Simulation summary

According to r2SCAN+rVV10, a free-standing (001) slab of antipolar orthorhombic (Pbca) Hf<sub>0.5</sub>Zr<sub>0.5</sub>O<sub>2</sub> with 6 cation layers (indexed on a 10.0 × 5.2 × 5.1 Å cell, Hf and Zr in alternate planes, in-plane lattice relaxed, with areas as cut, bare) (remark: not checked against measurements; the k-mesh can miss a band edge) has an EA (bulk band edge, mean of both faces) of 2.75 eV.